{"formula": "isolated Ru adatom at the A step of stepped Ru(0001), the step having a square microfacet and Sb in every third edge site", "xc": "transition-state theory on RPBE with PBEsol's prefactor", "remark": "the same calculation in r2SCAN+rVV10 missed its lab check on barriers; the adatom is metastable, as it's lower once it enters or rearranges the surface; functionals disagree on its spin; the added element's arrangement is assumed; the prefactor is assumed, and may be tenfold off", "step-edge exchange rate per path for adatom descent at 25 °C [s⁻¹]": 740000, "step-edge exchange rate per path for adatom descent at 100 °C [s⁻¹]": 1.6e+07, "step-edge exchange rate per path for adatom descent at 250 °C [s⁻¹]": 5.3e+08, "step-edge exchange rate per path for adatom descent at 400 °C [s⁻¹]": 3.7e+09}
{"formula": "ZrO2 (Pca2₁) doped with Sn at 3.12% of the cation sublattice", "case": "zero stress, one Zr31SnO64 SQS supercell, coherent switching path through the t-phase", "xc": "r2SCAN+rVV10", "mean anion–cation relative displacement [Å]": 0.568, "effective charge of an anion over its travel [e]": -1.96}
{"formula": "one Rh atom on free-standing monolayer h-BN with a single B vacancy, at 6% biaxial tension", "xc": "HSE06+rVV10 on r2SCAN+rVV10 geometries", "remark": "the same calculation in r2SCAN+rVV10 missed its lab check", "binding energy at the most stable site, relative to the free atom (positive = bound) [eV]": 8.36, "energy at the penetration transition state, referenced to the free atom [eV]": -7.20, "relative energy of the deepest site (zero: adatom on pristine sheet) [eV]": -6.97, "energy of the penetration transition state referenced to the adatom on the pristine sheet [eV]": -5.80}
{"formula": "H-transfer step from adsorbed CH2CHCO to the Rh(111) surface, CH2CHCO* → CH2CCO* + H*", "xc": "optB88-vdW//rev-vdW-DF2", "remark": "the same calculation in rev-vdW-DF2 missed its lab check", "E_a from the adsorbed reactant [eV]": 0.89}
{"formula": "gas-phase dissociation SiHMe2 → SiHMe + CH3", "xc": "r2SCAN-D4//ωB97X-D3(BJ)", "remark": "not checked against measurements", "0 K bond dissociation energy [eV]": 2.87}
{"formula": "Si(110):H (1 H per top Si)", "case": "etch step F2(g) → F (on the site's neighbour H) + F (on the site's own Si), with the surface's Si-H parted, which frees HF (the first reaction of F2 near the Si-Si back bond of (*Si)(*SiH)2SiH), simulation cell of 1.25 nm²", "xc": "RPBE//r2SCAN+rVV10", "remark": "not checked against measurements", "E_rxn (product minus isolated reactants) [eV]": -6.22}
{"formula": "amorphous InGaZnO4 of low density (5.53 g/cm³)", "case": "Zn atom (neighbours O at 1.89, 1.99, 2.03 and 2.12 Å; nearest metal Ga at 2.61 Å; 2.71 Å from the defect) at interstitial H (charge 0; as H on metal; nearest metals Zn at 1.7 Å, In at 2.4 Å, Zn at 2.7 Å, Zn at 3.0 Å and Zn at 3.8 Å)", "xc": "DFT-r2SCAN", "remark": "a learned potential made the glass; the structure isn't a minimum in HSE06; the isotropic part lacks core polarization; this form is never the stable one in HSE06", "A_iso(⁶⁷Zn) [MHz]": -10.2, "⁶⁷Zn hyperfine tensor eigenvalue closest to zero [MHz]": -9.4, "intermediate-magnitude principal value of the ⁶⁷Zn hyperfine tensor [MHz]": -10.2, "largest-magnitude ⁶⁷Zn A-tensor principal component [MHz]": -10.8}
{"formula": "gaseous MnCp", "case": "name: (cyclopentadienyl)manganese", "xc": "B2GP-PLYP-D3(BJ)//ωB97X-D3(BJ)", "remark": "not checked against measurements", "vertical electron affinity EA_v [eV]": 0.42, "EA_ad [eV]": 0.76, "VDE of the anion [eV]": 1.21}